{"formula": "Ga6N3P2As", "sg": "P3m1", "xc": "DFT (r2SCAN)", "unit cell dimension a [angstrom]": 3.543, "c-axis length [angstrom]": 17.61, "mass per unit volume [g/cm3]": 5.179, "average nearest-neighbor distance ⟨dNN⟩ [angstrom]": 2.088}
{"formula": "ordered PdSe0.5S1.5", "sg": "Pc", "case": "biaxial ε∥ = +1.6%, (001) plane", "xc": "rev-vdW-DF2", "unit cell dimension a [angstrom]": 7.493, "cell length b [angstrom]": 5.683, "c-axis length [angstrom]": 5.659, "mass per unit volume [g/cm3]": 5.347, "average nearest-neighbor distance ⟨dNN⟩ [angstrom]": 2.242, "d_min(S–first shell) [angstrom]": 2.106}
{"formula": "PbSnSeTe", "sg": "P4/mmm", "case": "at 3 GPa", "xc": "DFT-LDA", "unit cell dimension a [angstrom]": 4.281, "c-axis length [angstrom]": 6.027, "mass per unit volume [g/cm3]": 8.005, "average nearest-neighbor distance ⟨dNN⟩ [angstrom]": 3.014, "d_min(Te–first shell) [angstrom]": 3.014, "largest Te–ligand distance in the first coordination shell [angstrom]": 3.027}
{"formula": "Hf2Sn2Se3S5", "sg": "Cm", "xc": "PBE+D3(BJ)", "unit cell dimension a [angstrom]": 13.03, "cell length b [angstrom]": 7.353, "c-axis length [angstrom]": 5.875, "mass per unit volume [g/cm3]": 5.858, "average nearest-neighbor distance ⟨dNN⟩ [angstrom]": 2.582, "β (conventional cell) [°]": 92.47}
{"formula": "dipalladium silicide", "sg": "P63/mmc", "case": "at 16 GPa", "xc": "DFT (PBEsol)", "remark": "doubtful", "unit cell dimension a [angstrom]": 4.094}
{"formula": "potassium tetrathioantimonate", "sg": "I-43m", "xc": "DFT (PBEsol)", "unit cell dimension a [angstrom]": 7.670, "mass per unit volume [g/cm3]": 2.703, "average nearest-neighbor distance ⟨dNN⟩ [angstrom]": 2.654}
{"formula": "GdCuPbSe3", "sg": "Pnma", "xc": "PBE+U", "unit cell dimension a [angstrom]": 10.79, "cell length b [angstrom]": 4.100, "c-axis length [angstrom]": 13.68}
{"formula": "HfTaGeO6", "sg": "Imm2", "case": "at 10 GPa", "xc": "DFT (r2SCAN)", "unit cell dimension a [angstrom]": 3.480, "cell length b [angstrom]": 4.920, "c-axis length [angstrom]": 10.33, "mass per unit volume [g/cm3]": 9.913, "average nearest-neighbor distance ⟨dNN⟩ [angstrom]": 2.080, "d_min(O–first shell) [angstrom]": 2.037}
{"formula": "Sn2MgO3", "sg": "P4/nmm", "case": "biaxial ε∥ = -2.25%, (001) plane", "xc": "rev-vdW-DF2", "unit cell dimension a [angstrom]": 3.828, "c-axis length [angstrom]": 14.09, "mass per unit volume [g/cm3]": 4.982, "average nearest-neighbor distance ⟨dNN⟩ [angstrom]": 2.140, "d_min(Mg–first shell) [angstrom]": 1.933, "largest Mg–ligand distance in the first coordination shell [angstrom]": 1.933}
{"formula": "Ta2Mo3Co3", "sg": "Amm2", "xc": "DFT (PBE)", "unit cell dimension a [angstrom]": 4.384, "cell length b [angstrom]": 5.217, "c-axis length [angstrom]": 10.18, "mass per unit volume [g/cm3]": 11.79, "average nearest-neighbor distance ⟨dNN⟩ [angstrom]": 2.582, "d_min(Co–first shell) [angstrom]": 2.576}
{"formula": "SSeI4", "sg": "Cmmm", "case": "at 1 GPa", "xc": "rev-vdW-DF2", "unit cell dimension a [angstrom]": 10.68, "cell length b [angstrom]": 10.78, "c-axis length [angstrom]": 3.785, "mass per unit volume [g/cm3]": 4.715, "average nearest-neighbor distance ⟨dNN⟩ [angstrom]": 2.765, "d_min(I–first shell) [angstrom]": 2.721}
{"formula": "Na3Cr2SbO6", "sg": "C2/m", "xc": "PBE+U", "unit cell dimension a [angstrom]": 5.850, "cell length b [angstrom]": 9.237, "c-axis length [angstrom]": 5.939, "β (conventional cell) [°]": 113.5}